Computed values

Formula	Symmetry	System	Theory	Remark	Apparent carrier conc. n_Hall at 295 K (from magnitude of avg. R_H) [×10²² cm⁻³]	295 K Hall mobility per nm of MFP [cm² V⁻¹ s⁻¹]
Lu7Pd2Te2 (lutetium palladium telluride)	Imm2, orthorhombic	r2SCAN-relaxed structure, a < c < b	PBEsol + Boltzmann transport with a constant mean free path	the same calculation in r2SCAN missed its lab check; so anisotropic that a polycrystal's value can lie far from the mean	2.52	0.853